Calculations on a (10-10) slab of Cs2SrMnBr6 [P-3m1, No. 164] (6.7 Å thick film) with HSE06 yield a net spin moment of 0.50 Bohr magnetons per atom.
With TM, we obtain for YFe2Ge2 [I4/mmm, No. 139] a net spin moment of 0.32 Bohr magnetons per atom.
Calculations on hexagonal Gd2O2S with HSE03 yield a net spin moment of 2.80 Bohr magnetons per atom.
Calculations on a (110) slab of triclinic CuWO4 [P-1, No. 2] (10.3 Å thick film) with HSE06 (remark: not the ground state; doubtful: two programs disagree under PBEsol) yield a net spin moment of 0.17 Bohr magnetons per atom.
Calculations on a (110) slab of FePt2Zn [P4/mmm, No. 123] (7.8 Å thick film) with PBEsol yield a net spin moment of 0.87 Bohr magnetons per atom.
Calculations on a (001) slab of NaRuPb2O6 [P21/c, No. 14] (12.1 Å thick film) with HSE06 yield a net spin moment of 0.14 Bohr magnetons per atom.
Calculations on the (100) surface of Rh2CoSn [I4/mmm] (6.0 Å film) with PBEsol yield a net spin moment of 0.58 Bohr magnetons per atom.
Calculations on Cr2GaN [R3m] with PBEsol yield a net spin moment of 0.15 Bohr magnetons per atom.